Simulation summary

Calculations on NiPtCoRu in #47 (using the FeCoPtNi cell parameters) with DFT-PBE yield a net moment of 0.6 μB/atom.
With PET-MAD-S 1.6 (machine-learned potential), we obtain for In2Ga5As7 in P1 (+1.2% biaxial strain in the (100) plane) an energy relative to the unstrained cell of 2.871 meV/atom and a mean in-plane stress, positive in tension of 1.483 GPa.